{"compound": "an Al vacancy with added H near the interface of amorphous Al2O3 on amorphous InGaZnO4", "system": "1.8 Å into the amorphous Al2O3 from interface 1", "method": "hybrid DFT (HSE06)", "remark": "one site in one model; a metastable level; the glass itself may hold the carrier; this method missed its lab check", "defect level (-1/-2) above EV of a-InGaZnO4 [eV]": 0.99}